formula  symmetry  case  functional  remark  result
Ta6NbN7  Pm  W substituting for Ta (site 2 of 3), 1 in 12  GGA-PBEsol  -  substitution energy 1.71 eV
Sc3As2S(001) surface  No. 71  11.3-Å-thick slab  r2SCAN+rVV10  -  D(E) averaged from about 0.2 eV below to about 0.2 eV above EF 0.443 states/eV per atom
Ge5Si  P21/m  (001) surface, 9.7 Å film, hydrogen-capped  HSE  -  film thickness t between the outermost non-hydrogen atom centers 7.298 Å; shortest distance between non-H atoms 2.399 Å
Mg2CdZn2O5  No. 5  neutral magnesium vacancy, cell size N_atoms = 30  GGA-PBEsol  -  total spin magnetic moment of the cell 2 μ_B; largest atomic spin magnetic moment 0.296 μ_B
Au4As4SeS3  No. 1  -  r2SCAN+D3(BJ)  -  ΔHf -0.13 eV atom⁻¹
ordered GaSe0.625S0.375  No. 156  silicon-on-gallium substitution (site 3 of 8), dopant: Si, 4.17%  r2SCAN+D3(BJ)  doubtful  total spin magnetic moment of the cell 0.000 μ_B; largest atomic spin magnetic moment 0.000 μ_B
TiCu2Al  No. 10  neutral titanium vacancy, cell size N_atoms = 36  r²SCAN  -  D(E) averaged from about 0.4 eV below to about 0.4 eV above EF 0.702 states/eV per atom
Hf2Ir  I4/mcm  Ag substituting for Ir, 25% Ag  r²SCAN  -  lattice constant a 6.506 Å; lattice parameter c 5.613 Å; average nearest-neighbor distance at the 10-coordinate dopant site 2.844 Å; relative change in volume per atom 0.303 %
RbKPtTe2  No. 44  -  GGA-PBEsol  doubtful  electron effective mass m* 0.40 m₀
Sc2CrC2  C2/m  Lu substituting for Sc (4-fold site), 1 in 12  GGA-PBEsol  -  D(E) averaged from about 0.4 eV below to about 0.4 eV above EF 0.595 states/eV per atom
CaCu2Si  P63/mmc  Zn substituting for Cu, 1 in 16  HSE12s  doubtful  D(E) averaged from about 0.4 eV below to about 0.4 eV above EF 0.241 states/eV per atom
TlHF2  I4/mcm  (100) surface, 8.8 Å film  r²SCAN  -  theoretical Eg (direct) 4.218 eV
B6PAs3Sb2  No. 156  neutral phosphorus vacancy, cell size N_atoms = 48  r2SCAN+D4  -  total spin magnetic moment of the cell 1 μ_B
InAl2As3  No. 31  -  PET-OMat-S (machine-learned potential)  -  bulk modulus K 60 GPa
Rh3InPbS2  R-3m  neutral S vacancy, 28-atom cell  AM05  -  D(E) averaged from about 0.4 eV below to about 0.4 eV above EF 0.430 states/eV per atom
TlPtAsO6  No. 149  -  SevenNet-l3i5 (machine-learned potential)  -  bulk modulus K 120 GPa
Sb2Se2Te  No. 166  gallium-on-antimony substitution, 1/26 substitution  r²SCAN  -  theoretical maximum bandgap in the neighbourhood of the Fermi energy 0.703 eV; theoretical HOMO-LUMO energy gap ΔEHL 0.703 eV
Pb3STe2  No. 12  -  HSE  -  lattice constant a 7.778 Å; unit-cell parameter b 13.46 Å; lattice parameter c 4.456 Å; crystal density 7.894 g/cm3; average nearest-neighbour interatomic distance 3.101 Å; Te–neighbour distance averaged over the 6 closest atoms 3.230 Å
HfPo(10-10) surface  No. 194  12.8-Å-thick slab  GGA-PBEsol  -  surface energy σ 0.39 J/m^2
Co3Ni3In2  Amm2  neutral In-on-Ni antisite (site 1 of 2), 32-atom cell  GGA-PBEsol  doubtful  total spin magnetic moment of the cell 16.23 μ_B
Sr3Rh4Zn2  -  (001)-oriented film, ~8 Å thick, indexed on the ordered crystal's axes  LDA  -  D(E) averaged from about 0.2 eV below to about 0.2 eV above EF 1.008 states/eV per atom
V2Mn3CoSi2  R3m  (11-20) surface, 7.9 Å film  GGA-PBEsol  doubtful  surface energy σ 2.98 J/m^2
Al4ZrSiO10  No. 38  -  HSE  -  crystal density 3.969 g/cm3; average nearest-neighbour interatomic distance 1.822 Å; lattice constant a 9.772 Å; unit-cell parameter b 3.548 Å; lattice parameter c 9.346 Å; Si–neighbour distance averaged over the 6 closest atoms 1.816 Å
ordered AlP0.8Sb0.2  No. 44  -  GFN1-xTB (tight binding)  -  bulk modulus K 71 GPa